DFT results

## BiAs0.5V0.5O4 [I41/a], randomly mixed alloy
HSE06 hybrid DFT results
calculated E_g^SOC: 3.49 eV